First-principles data

monoclinic HfO2 (P21/c), Hg_Hf center, charge -3, spin 1/2, about C1 symmetry, nucleus: Hf with 7 O at 2.06 to 2.21 Å, 3.89 Å from the atom with the most spin | DFT-HSE06 (remark: this charge is never the stable one; the isotropic part lacks core polarization) | ¹⁷⁷Hf principal hyperfine coupling constant (smallest in magnitude): 5.72 MHz | intermediate-magnitude principal value of the ¹⁷⁷Hf hyperfine tensor: 6.13 MHz | ¹⁷⁷Hf HFC principal value Aii (greatest in magnitude): 7.94 MHz
HfSiO4 (I41/amd), F on O's site next to Si on Hf's site, charge 0, spin 1/2, about C1 symmetry, nucleus: Hf with 8 O at 2.05 to 2.30 Å, 3.17 Å from the atom with the most spin | DFT-HSE06 (remark: the isotropic part lacks core polarization) | ¹⁷⁷Hf principal hyperfine coupling constant (smallest in magnitude): 1.65 MHz | intermediate-magnitude principal value of the ¹⁷⁷Hf hyperfine tensor: 1.96 MHz | ¹⁷⁷Hf HFC principal value Aii (greatest in magnitude): 2.34 MHz